Cr_{Hf} in monoclinic HfO₂ (P2₁/c) (charge +1, spin 1/2, about C1 symmetry, nucleus: O with 1 Cr at 2.07 Å and 3 Hf at 2.17 to 2.29 Å, 2.07 Å from the atom with the most spin) was studied in HSE06, where its ¹⁷O principal hyperfine coupling constant (smallest in magnitude) equals 0.60 MHz, its principal component of A(¹⁷O) with the second-largest magnitude equals -6.35 MHz, its largest-magnitude principal value of the ¹⁷O hyperfine tensor equals 8.83 MHz and its core-polarization contribution to the ¹⁷O isotropic hyperfine coupling constant equals -1.51 MHz.

An In atom (neighbours O at 2.04, 2.10, 2.23, 2.29, 2.33 and 2.63 Å; nearest metal Ga at 2.92 Å; 3.8 Å from the defect) at an O vacancy (charge +2; the missing O was bonded to 1 In, 1 Ga and 1 Zn; nearest metals Ga at 1.7 Å, Zn at 2.4 Å, In at 2.9 Å, Zn at 3.1 Å and In at 3.6 Å) in amorphous InGaZnO4 (cooled at 270 K/ps) was studied in r2SCAN (remark: such values missed their lab check, which had only other elements; a learned potential made the glass; the structure isn't a minimum in HSE06; the sign means little, as η is near 1), where its ¹¹⁵In NMR quadrupolar coupling parameter C_Q equals 184 MHz and its asymmetry parameter η of the electric field gradient tensor equals 0.91.

the isolated neutral Co–Ag diatomic system (lowest electronic state found, unrestricted calculation) was studied in scalar-relativistic MP2 (remark: less sure, as one determinant describes the pair poorly; unlike r2SCAN's), where its net number of unpaired spins at a separation of 1.1 Å equals 2 and its net number of unpaired spins at a separation of 1.3 Å equals 0.00.

Within r2SCAN, Sn_{Al} in sapphire (Al₂O₃) (charge -1, atom: O with 3 Al at 1.79 to 1.89 Å, 1 Sn at 2.16 Å and 1 O at 2.29 Å, 2.2 Å from the defect) is found to have a net Bader charge on O in the ground state of -1.62 e and a Bader charge difference Δq of O (defective minus pristine crystal) of 0.05 e.

Within rev-vdW-DF2, Nb in place of one Mo atom 4.4 Å below the Mo(110) surface is found to have a signed vertical distance of Nb above the clean slab's top atoms of -4.36 angstrom, an off-site displacement of Nb of 0.01 angstrom, a distance between Nb and the closest Mo atom of 2.74 angstrom, a QTAIM charge of Nb of 0.57 e and a max. host atom displacement of 0.03 angstrom.

The etch step (*O)3SiF + NH3(g) → (*O)2SiF(NH2) + *OH (NH3 breaking the Si-O back bond) on α-cristobalite SiO₂ cut along the (101) plane and hydroxylated to 4.9 Q³ Si–OH groups per nm² (supercell cross-section 1.63 nm²) was studied in rev-vdW-DF2//r2SCAN+rVV10 (remark: r2SCAN+rVV10 missed its lab check on barriers; a higher saddle may lie on the way), where its activation energy from the adsorbed state equals 1.69 eV, its E(TS) − E(separated reactants) equals 0.90 eV and its E_a,rev equals 0.63 eV.

Within HSE06, interstitial H near the interface of Al2O3 on Al0.25Ga0.75N(0001) (1.2 Å into the amorphous Al2O3 from interface 1, the Ga face, (0001), of Al0.25Ga0.75N against Al2O3, bonded to 1 O at charge +1, bonded to 1 Al at charge -1) (remark: one site in one model; its depth differs with its charge; this method missed its lab check) is found to have an energy of the +1/-1 transition level relative to the valence-band edge of Al₀.₂₅Ga₀.₇₅N of 3.37 eV, a depth of the (+1/-1) level below the Al₀.₂₅Ga₀.₇₅N conduction band minimum of 0.34 eV, a (+1/-1) charge transition level above the VBM of amorphous Al₂O₃ of 3.69 eV and a (+1/-1) charge transition level below the CBM of amorphous Al₂O₃ of 1.75 eV.

Within RPBE//r2SCAN+rVV10, the etch step (*Si)2GeCl2 + Cl(g) → (*Si)GeCl3 + *Si• (Cl• breaking the Ge-Si back bond, from the Ge side; once the site has reacted with 1 Cl2) on Si₀.₅Ge₀.₅(100) (2×1) reconstruction with one Cl on each atom of the dimers (one Ge at the site coordinated before the step to Cl at 2.14 and 2.24 Å and Si at 2.37 and 2.46 Å, 1.22 nm² simulation cell) (remark: r2SCAN+rVV10 missed its lab check on barriers; includes the strain of a crowded layer; its electronic state is in doubt; one random arrangement of the alloy; semilocal DFT tends to lower or remove radicals' barriers; the etchant has already bound at the start; the path was followed in a higher electronic state; the saddle covers only part of the step; the saddle may be that of another motion) is found to have a reverse reaction barrier of 0.62 eV.

Within HSE06 ΔSCF on r2SCAN geometries, an O atom (neighbours Ga at 1.84 Å (which has 4 O), Ga at 1.90 Å (5 O), Ga at 2.00 Å (5 O)) in amorphous indium-gallium oxide (1:5 In:Ga) (melt-quench model no. 2, without defects) (remark: not checked against measurements; a learned potential made the glass) is found to have an O 1s chemical shift in binding energy, referenced to the average of all O sites in the defect-free film of 0.00 eV.

Within HSE06, a Si atom (bonded to 5 O at 1.61 to 1.82 Å; 0.3 Å into the amorphous HfO2 from the SiO2/HfO2 interface nearest the channel's lower face) in a stack of HfO₂/SiO₂ doped with La on (001)-oriented Si (remark: one small model of the interface) is found to have an IAO atomic charge of silicon in the electronic ground state of 1.71 e.

the reaction CpH* → (Cp)* + H* on Si-terminated NiSi2(111) was studied in rev-vdW-DF2 (remark: this method missed its lab check), where its E_TS − E_IS, with the adsorbed reactant as initial state equals 1.25 eV and its E_a,app (from the gas-phase reactant) equals -0.21 eV.

the gas-phase reaction Nb(NtBu)Et3 → Nb(NtBu)Et2 + Et was studied in a collision-limit estimate on PBE0-D3(BJ) (remark: not checked against measurements), where its upper limit of log10 k∞ (k∞ in s⁻¹) at 200 °C equals -9.8, its upper limit of log10 k∞ (k∞ in s⁻¹) at 300 °C equals -4.6 and its upper limit of log10 k∞ (k∞ in s⁻¹) at 400 °C equals -1.0.

An O atom (bonded to 3 Ga at 1.83 to 1.92 Å; 5.8 Å into the β-Ga2O3 from the interface) in a stack of amorphous SiO2 on β-Ga2O3(-201) was studied in PBEsol ΔSCF on HSE06 geometries (remark: atoms' shifts narrowly missed their lab check; one small model of the interface), where its O 1s BE shift vs. the mean BE inside β-Ga₂O₃ equals 0.13 eV, its initial-state part of the O 1s shift (relative to the mean line inside the β-Ga2O3) equals -0.03 eV and its final-state (screening) part of the O 1s shift (relative to the mean line inside the β-Ga2O3) equals 0.16 eV.

Within r2SCAN, N_{Al} in AlN (spin-polarized, total moment 0 μB at charge state 0 and 1 μB at charge state -1, not the lowest-energy structure but a metastable one at charge state -1) (remark: this method missed its lab check) is found to have a transition level ε(-/0) measured from the VBM of 2.28 eV and a transition level ε(-/0) measured down from the CBM of 2.62 eV.

the gas-phase dissociative electron attachment e⁻ + ZrCl2(OtBu) → ZrCl(OtBu)⁻ + Cl was studied in B2GP-PLYP-D3(BJ)//ωB97X-D3(BJ) (remark: not checked against measurements), where its thermochemical threshold at 0 K equals 4.37 eV.

A surface Ru atom (bonded to 9 Ru, and to Mo of the adsorbate; 1.2 Å below the adsorbate-free surface's top heavy atom) beside reacted Mo(C6H6)2 (split into C6H6Mo (on O and Ru) and C6H6 (with no bond to the surface)) on Ru(0001) slab with an ordered (2×2) overlayer of O adatoms in threefold hcp positions (¼ monolayer) (areal coverage of 0.99 per square nanometer) was studied in RPBE ΔSCF on r2SCAN+rVV10 geometries (remark: its lab check passed, but had no case like this; other products may be lower), where its Ru 3d5/2 XPS peak position on a Fermi-referenced binding-energy scale calibrated with one measured line equals 279.67 eV and its Ru 3d5/2 binding energy shift relative to the substrate peak equals -0.33 eV.